Simulation summary

At the HSE06 level, Hf on Si's site near the interface of SiO2 on the polar faces of 4H-SiC (2.5 Å into the amorphous SiO2 from interface 2, the C face, (000-1), of 4H-SiC against SiO2, at a site bonded to 1 C + 3 O) (remark: one site in one model; a metastable level; includes a wider rearrangement of the stack; its rebonding leaves an atom further out short of a bond; this method missed its lab check; includes rebonding) shows a vertical level above valence band of 4H-SiC (charge 0 to -1) of 3.84 eV, a relaxation energy after the vertical transition (charge 0 to -1) of 2.52 eV and a mass-weighted displacement ΔQ between the charge states (0/-1) of 5.6 amu^½ Å.